At the r²SCAN+rVV10 level, intermetallic NaTlBi in Pnma shows a density of 8.18 g/cm³, an energy above competing phases of 45 meV/atom, a cohesive energy of 2.23 eV/atom and a states at Fermi level of 0.25 per eV per atom.
According to HSE, BiSc₃S₆ (bismuth scandium sulfide) in P2₁/m has a calculated least direct gap of 2.45 eV and a calculated band gap with spin-orbit coupling of 1.99 eV.
At the r²SCAN level, intermetallic MoCr₄ in I4/m shows a net moment of 0.0 μB per atom.
At the r²SCAN level, an isolated Sn solute atom in intermetallic Ti₃₅Sn in P6̄m2 shows a heat of solution of the dopant of -1.00 eV, a heat of solution of the dopant at saturation of 0.38 eV, a change of volume by one atom of the dopant of 3.3 Å³ and a binding energy of the dopant with a vacancy of 0.23 eV.
At the r²SCAN level, intermetallic Fe₃Ni₁₂Rh in P4/mmm shows a density of 9.17 g/cm³, an energy above competing phases of 15 meV/atom, a cohesive energy of 4.79 eV/atom and a states at Fermi level of 0.81 per eV per atom.
At the r²SCAN level, AgCd₂GaS₄ (silver cadmium gallium sulfide) in Pmn2₁ shows a density of 4.69 g/cm³, an energy above competing phases of -1 meV/atom and a cohesive energy of 3.18 eV/atom. Measurements on it find a density of 4.726 g/cm³ (orthorhombic, X-ray density).
At the HSE level, ordered AgAlTe₁.₅Se₀.₅ in C2 shows a complexity factor of the holes in HSE06 of 0.9, a hole mass in HSE06, in the lightest direction of 0.31 mₑ, a hole mass in HSE06, in the heaviest direction of 0.90 mₑ, a least vertical distance from the holes' band to the next, near its edge, in HSE06 of 0.12 eV, an assured complexity factor of the holes in HSE06 of 0.9 and an assured density-of-states mass of the holes in HSE06 of 0.50 mₑ.
According to r²SCAN+rVV10, Sr₃Ga₂O₆ (strontium gallium oxide) in I4/mmm has a bulk modulus of 130 GPa.